First-principles data

According to r2SCAN+U, MnTiF6 (R-3) has a bulk over shear modulus of 0.63, a longitudinal sound speed of 3.61 km/s, a transverse sound speed of 2.58 km/s, a mean sound speed of 2.79 km/s, a Debye temperature of 345 K and a minimum lattice thermal conductivity of 0.84 W/(m K).